| Formula | Case | Functional | Remark | O-Si distance in the transition state (breaking bond) [Å] | Magnitude of the transition state's imaginary frequency (rigid slab) [cm-1] | Net Bader charge on the adsorbate in the transition state [e] | Zero-point correction to the forward barrier [eV] |
|---|---|---|---|---|---|---|---|
| ligand dissociation step on Ir(100) (SiH2OC(CF3)(CHC(CF3)(O))* → hfac* + SiH2*) | hfac: hexafluoroacetylacetonate | rev-vdW-DF2 | the saddle is mainly another motion than the bond's breaking; further bonds break past the saddle | 1.79 | 311 | -0.36 | -0.08 |